First-principles data

AgBa3Sr3Zn2 (P31m), B_{i}^0, 27-atom host supercell
functional: TASK
density of states N(E) averaged over approximately E_F ± 0.4 eV: 0.953 states/eV per atom